DFT results

ScHf4TaGe4 (space group P4/m) was studied in DFT-r2SCAN, where its Ge–Ge nearest-neighbor distance equals 2.61 angstrom, its NN Hf–Ge separation equals 2.72 angstrom, its NN Sc–Ge separation equals 2.73 angstrom and its NN Ta–Ge separation equals 2.76 angstrom.
C2 K1 N7 O2 (space group P2₁/c, no. 14) was studied in DFT-r2SCAN, where its N–N nearest-neighbor distance equals 1.13 angstrom, its NN O–N separation equals 1.23 angstrom, its NN C–N separation equals 1.33 angstrom and its NN K–O separation equals 2.83 angstrom.
Within r2SCAN+U+rVV10, Cl6 Cs1 Mn1 Tm1 (space group P312, no. 149) is found to have a NN Mn–Cl separation of 2.55 angstrom, a NN Tm–Cl separation of 2.59 angstrom and a NN Cs–Cl separation of 3.43 angstrom.
Within r2SCAN+rVV10, Cd3 Cl8 K2 (space group C2/m, no. 12) is found to have a NN Cd–Cl separation of 2.59 angstrom and a NN K–Cl separation of 3.05 angstrom.